| Compound | Symmetry | Method | Linear specific heat coefficient at the r2SCAN level [mJ/(mol K²)] |
|---|---|---|---|
| rhombohedral GePd2Sr | R-3m, no. 166 | r²SCAN with the coupling to phonons | 6.95 |
| hexagonal Be15LiPd2 | P-6m2, no. 187 | r²SCAN with the coupling to phonons | 7.54 |
| MnP-type WP | Pnma | r²SCAN with the coupling to phonons | 2.72 |
| rhombohedral Cu3GeMg2 | R-3m, no. 166 | r²SCAN with the coupling to phonons | 4.37 |